Formula & System & Method & Remark & Result \\
\hline
(0001) surface of wurtzite CoO bearing 5.7 bridging OH groups per square nanometre, representing cobalt native oxide & MoOF4 adsorbed, supercell area of 1.40 nm² & transition-state theory on r2SCAN+rVV10 & not checked against measurements; includes a rearrangement of the surface & Arrhenius activation energy of molecular desorption (250 °C) 2.76 eV; log10 of the prefactor of molecular desorption in s⁻¹ (250 °C) 17.6; log10 of the rate constant of molecular desorption in s⁻¹ (150 °C) -15.4; log10 of the rate constant of molecular desorption in s⁻¹ (250 °C) -9.0; log10 of the rate constant of molecular desorption in s⁻¹ (350 °C) -4.8; log10 of the rate constant of molecular desorption in s⁻¹ (450 °C) -1.7 \\
interstitial H in amorphous In-Ga-O with an In/Ga atomic ratio of 1/1 & - & HISS & a learned potential made the glass; not checked against measurements; leaves out levels buried in the valence band; some of its traps are shallow in r2SCAN, and may ionise in a larger cell & standard deviation over sites of the filled Kohn-Sham defect level (charge -1, as a hydroxyl beside two trapped electrons) 0.47 eV \\